First-principles data

Task: estimate the DFT-LDA result for LiNbRuGe [F-43m].
Answer: volume 13.5 Å³ per atom

Q: What does hybrid DFT (HSE06) give for Sn3P4 [P-43m]?
A: The effective mass of electrons is 0.33 m₀.

Q: What does DFT (r2SCAN) give for KAuCl4 [C2/c] (on the lattice of RbAuCl4)?
A: The average nearest-neighbor distance is 2.484 angstrom and the K-site bond length averaged over the 10 nearest neighbours is 3.488 angstrom.

Q: What does PET-MAD-S 1.6+D3(BJ) (machine-learned potential) give for RbBaTeF [P4/nmm]?
A: The bulk elastic modulus is 28 GPa.